compound & space group & method & rigidity modulus [GPa] & E [GPa] & Poisson ratio (ν) & ρ$_{calc}$ [g/cm^3] & K [GPa] & universal elastic anisotropy (A$_{U}$) \\
\hline
Ti2AgAu & P4mm & DFT (r2SCAN) & 62.1 & 163 & 0.31 & 9.89 & 142 & 1.5 \\
CaLa$_{3}$As$_{4}$ & Pm-3m & r2SCAN+rVV10 & 30.0 & 77.9 & 0.30 & 5.44 & 65.3 & 1.4 \\
Ca$_{6}$AuZn$_{5}$ & Cmmm & DFT (r2SCAN) & 24.7 & 61.4 & 0.24 & 4.37 & 39.6 & 0.44 \\
SrCu$_{4}$Si & Cmmm & DFT (r2SCAN) & 44.5 & 116 & 0.30 & 6.52 & 95.3 & 0.32 \\